orthorhombic ZrRh (Pnma, No. 62) by r2SCAN -> R at λ = 450 nm 51 %, R at λ = 550 nm 51 %, R at λ = 633 nm 51 %, R at λ = 650 nm 52 %